gaseous Y(NMe2)3 was studied in PBE0-D3(BJ), where its coordination bond length Y-N, central atom to ligand equals 2.154 Å, its central Y atomic charge from intrinsic atomic orbitals equals 1.27 e and its Bader charge of the central Y atom equals 2.08 e.

Within scalar-relativistic CCSD(T), an isolated Zr⁰–Rh⁰ atom pair (lowest electronic state found, relative to the separated-atom limit) (remark: not checked against measurements) is found to have an interaction energy ΔE_int at 1 Å of 181.9 eV, an interaction energy ΔE_int at 1.1 Å of 108.0 eV, an interaction energy ΔE_int at 1.2 Å of 63.63 eV, an interaction energy ΔE_int at 1.3 Å of 36.32 eV, an interaction energy ΔE_int at 1.4 Å of 19.32 eV and an interaction energy ΔE_int at 1.5 Å of 8.828 eV.

an isolated Ne⁰–W⁰ atom pair (lowest state found, E_int/Vnn, with Vnn the nuclear repulsion energy) was studied in scalar-relativistic r2SCAN (remark: not checked against measurements; lacks spin-orbit coupling, which matters here), where its screening function at an interatomic distance of 0.8 Å equals 0.0147, its screening function at an interatomic distance of 0.9 Å equals 0.0103, its screening function at an interatomic distance of 1 Å equals 0.00730, its screening function at an interatomic distance of 1.1 Å equals 0.00524, its screening function at an interatomic distance of 1.2 Å equals 0.00379 and its screening function at an interatomic distance of 1.3 Å equals 0.00266.

the elementary step Ta(CH₃O)₅* + * → Ta(CH₃O)₄* + CH₃O* on Si-terminated TaSi₂(101̄2) was studied in RPBE//rev-vdW-DF2, where its Ea,app (from the gas-phase reactant) equals 0.87 eV.

the substitution of H₃SiO₄⁻ for H₂O in aqueous [Bi(H₂O)₈]³⁺ to form [Bi(H₃SiO₄)(H₂O)₇]²⁺ (ligand, in any protonation state: silicate) was studied in PBE0-D3(BJ)/SMD//B3LYP-D4 with no outer waters (remark: the same calculation in ωB97M-V/SMD missed its lab check; the method's mean absolute error on like measurements is 8.8 log units), where its log10 of the complex formation constant at 25 °C equals 16.8.

The reaction SiH4(g) → SiH3* + H* (dissociative adsorption) at the two atoms of one dimer (bare Si and bare Si) on clean Si(001)-2×1 with a single As atom at the nearest non-bonded equivalent surface site (lateral cell area of 2.36 nm²) was studied in RPBE//r2SCAN+rVV10 (remark: r2SCAN+rVV10 missed its lab check on barriers), where its energy barrier measured from the adsorbed state equals 0.16 eV, its transition state energy with respect to the isolated reactants equals 0.32 eV, its reverse reaction barrier equals 2.07 eV and its effective energy barrier (largest climb from any state to any later state on the path) equals 0.32 eV.

hydrolytic cleavage of the silicon–oxygen bond of the SiO₂ model compound Si(OH)₂F-OSiH₃ by H₃O⁺ in aqueous acid (6 additional explicit water molecules, 1 M etchant, associative mechanism) was studied in ωB97M-V/C-PCM//B3LYP-D4 (remark: this method missed its lab check; probably too high, as the hydronium must stay beside the bond), where its Gibbs free energy of the reactant complex relative to the separated reactants at 25 °C equals 23.3 kJ mol⁻¹, its ΔG_TS1 relative to the sum of the isolated reactants (Si–O bond making, T = 25 °C) equals 55.9 kJ mol⁻¹, its ΔG(INT1, adduct) at 25 °C relative to separated reactants equals 45.7 kJ mol⁻¹, its G(INT2, adduct) − G(separated reactants) at 25 °C equals 79.6 kJ mol⁻¹, its relative Gibbs energy of intermediate 3 (adduct, 25 °C, separated reactants = 0) equals 70.2 kJ mol⁻¹ and its free energy of the Si–O bond-breaking transition state TS4 relative to the isolated reactants at 25 °C equals 69.3 kJ mol⁻¹.

Within scalar-relativistic CCSD(T), an isolated As⁰–Bi⁰ atom pair (lowest electronic state found, relative to the separated-atom limit) (remark: not checked against measurements) is found to have an interaction energy ΔE_int at 0.8 Å of 622.6 eV, an interaction energy ΔE_int at 0.9 Å of 382.4 eV and an interaction energy ΔE_int at 1 Å of 237.8 eV.